Calculated properties

the reaction SiBr3Cl* → SiBr3* + Cl* on Si-terminated ZrSi2(021) (axes c < a < b) by optB88-vdW//rev-vdW-DF2 (remark: not checked against measurements) → energy of reaction with all species adsorbed separately -1.66 eV
lead zirconium titanium oxide Pb2ZrTiO6 (R3m, No. 160), Be(Zr) defect, chemical potentials referenced to the elemental phases by r2SCAN with HSE06 band edges (remark: not checked against measurements) → formation energy for E_F in the middle of the band gap 3.88 eV, defect charge state q (E_F at midgap) -2 e
amorphous In-Ga oxide (In:Ga = 1:2), Ga atom (bonded to 5 O at 1.87 to 2.05 Å), defect-free, quenched sample 7 by r2SCAN with semicore states (remark: such values missed their lab check; a learned potential made the glass) → ⁷¹Ga C_Q -7.8 MHz
monoclinic HfO2, Ta(Hf)-Lu(Hf) pair, net charge 0 e by r2SCAN (remark: such values missed their lab check) → O 1s BE(defective) − BE(pristine), initial state only, single atom, higher-valued of 2 kinds of site at 2.9 Å from the defect centre 0.30 eV, initial-state O 1s core-level binding energy shift relative to the pristine crystal for an atom 3.0 Å from the defect center -0.11 eV, initial-state O 1s core-level binding energy shift relative to the pristine crystal for an atom 3.3 Å from the defect center -0.27 eV, initial-state O 1s core-level binding energy shift relative to the pristine crystal for an atom 3.7 Å from the defect center 0.23 eV, initial-state O 1s core-level binding energy shift relative to the pristine crystal for an atom 3.8 Å from the defect center -0.23 eV, initial-state O 1s core-level binding energy shift relative to the pristine crystal for an atom 4.0 Å from the defect center 0.32 eV
zinc-blende GaP (F-43m), Mn on Ga's site by HSE06 (remark: this method missed its lab check) → upper limit of the stable charge-state range 0.00 e, minimum stable charge state -1 e
CH3CH2CH2CH3 surface species on a Ni2Al3(10-11) slab with aluminum termination by rev-vdW-DF2 → adsorption zero-point energy difference, adsorbed minus free state -0.01 eV, Bader net charge Q_ads -0.10 e, ΔWF on adsorption, 1.21 nm² per adsorbate -0.24 eV, top harmonic vibrational frequency of the adsorbed species 3006 cm-1
rutile GeO2 (P4_2/mnm, No. 136), Mo(Ge) defect, spin magnetic moments of 2 and 3 μB in charge states 0 and -1, respectively by DD-r2SCAN → mass-weighted displacement ΔQ between charge states 0 and -1 0.88 amu^½ Å, ΔR_max between charge states 0 and -1 0.07 Å
amorphous In-Ga-Zn-O (In:Ga:Zn = 2:1:3), Zn atom (bonded to 4 O; 3.09 Å from the defect) at two interstitial H from a split H2 (charge 0; as one H on metal and a hydroxyl; the metals nearest to either H are Zn at 1.7 Å, Zn at 1.8 Å, Zn at 2.2 Å, In at 2.6 Å and In at 2.8 Å) by r2SCAN (remark: not checked against measurements; a learned potential made the glass; with the core hole its sign may differ) → initial-state Zn 1s core-level shift (CLS) from the mean Zn binding energy in the defect-free film 0.02 eV, initial-state Zn 1s core-level shift (CLS) from the same atom's binding energy in the pristine structure 0.01 eV
α-cristobalite SiO2(101) with 4.9 single silanols per nm², band of the C-C stretch of CH bonded to two C (mixed with the bend of CH bonded to two C; the 3rd highest in wavenumber of 4 such; one mode per cell) at the reacting site after the step O-H* + SiPh(OMe)3 → O-SiPh(OMe)2* + MeOH, 1.6 nm² cell by rev-vdW-DF2 (remark: the product may have lower forms) → mean internuclear distance r of the bonds taking part in the stretch 1.405 Å
4H-SiC (P6_3mc, No. 186), complex formed by H in an interstitial position and vanadium substituting for Si, most stable configuration of each charge state by r2SCAN (remark: not checked against measurements) → charge-state transition level (+1/0) referenced to the VBM 1.06 eV, pressure coefficient of ε(+1/0) − E_V 4 meV/GPa, pressure coefficient of the depth of the (+1/0) charge transition level below the conduction band edge -1 meV/GPa
amorphous SiBCN with 8% H (modelled as Si28B24N54C8H10), reaction Si-N + HBr → Si-Br + H-N of one molecule with one Si-N bond, at one 1.78 Å bond picked for a low transition state, with the attacked Si bonded to 3 N and 1 C, and the leaving N to 3 Si at angles of 107° and 119° to the bond by PBE0-D3(BJ) on r2SCAN+rVV10 geometries (remark: the glass is a bond-switching model; this glass's gap and easiest reactions may be those of defects) → computed gamma-point energy gap of the simulation cell before exposure to the molecule 4.09 eV
dissociation of adsorbed SiCl3OC(CH3)(CHC(CH3)(O)) into adsorbed acetylacetonate (acac) and adsorbed SiCl3 on the Co/Si-terminated (110) surface of CoSi2, acac: acetylacetonate by harmonic transition-state theory on RPBE//rev-vdW-DF2 (remark: a lower, chelated state may have been missed; only an estimate, as no saddle converged; the reactant is unbound in this method, so this means little) → 200 °C forward rate constant, log10(k/s⁻¹) 4.6, 300 °C forward rate constant, log10(k/s⁻¹) 5.9, 400 °C forward rate constant, log10(k/s⁻¹) 6.9
B(NH2)2–NHB(NH2)2 cluster model of boron nitride with its B–N bond cleaved by acid hydrolysis with H3O⁺ in aqueous solution, associative pathway, 3 additional explicit waters, etchant concentration 1 mol/L by r2SCAN-D4/SMD//B3LYP-D4 (remark: this method missed its lab check; in ωB97M-V/SMD it lies below a neighboring minimum, so is no barrier from that side) → free energy of the H-transfer transition state TS4 relative to the isolated reactants at 25 °C -38.9 kJ/mol, Gibbs free energy of TS5 (H transfer) relative to the separated reactants at 25 °C -42.1 kJ/mol
0.25 ML O(hcp)/Ru(0001)-(2×2), surface Ru atom (bonded to H and 9 Ru; 1.2 Å below the adsorbate-free surface's top heavy atom) beside intact adsorbed Pt(MeCp)Me3, adsorbed at a surface density of 0.99 × 10¹⁴ per cm² by r2SCAN on r2SCAN+rVV10 geometries (remark: partly dissociated, with a bond stretched by over 18%) → initial-state Bader charge of Ru (no core hole) 0.05 e, Bader charge on core-ionised Ru, counting the hole's positive charge -0.23 e
bimolecular gas-phase exchange reaction SiH(CH3)3 + SiH3N(CH3)2 → SiH(CH3)2(N(CH3)2) + SiH3CH3 by transition-state theory with Eckart tunneling on ωB97M-V//ωB97X-D3(BJ) (remark: not checked against measurements) → log10 P_rxn (per collision, T = 100 °C, high-pressure limit) -33.3, log10 P_rxn (per collision, T = 200 °C, high-pressure limit) -27.8, log10 P_rxn (per collision, T = 300 °C, high-pressure limit) -24.2, log10 P_rxn (per collision, T = 400 °C, high-pressure limit) -21.7
gaseous TiCl2I, name: dichloroiodotitanium by G0W0@ωB97X-D3(BJ)//ωB97X-D3(BJ) (remark: not checked against measurements) → ionisation energy of occupied level 7, counted from the highest, degenerate levels grouped 12.7 eV, ionisation energy of occupied level 8, counted from the highest, degenerate levels grouped 13.2 eV, ionisation energy of occupied level 9, counted from the highest, degenerate levels grouped 13.7 eV, ionisation energy of occupied level 10, counted from the highest, degenerate levels grouped 13.7 eV, ionisation energy of occupied level 11, counted from the highest, degenerate levels grouped 21.0 eV, ionisation energy of occupied level 12, counted from the highest, degenerate levels grouped 24.8 eV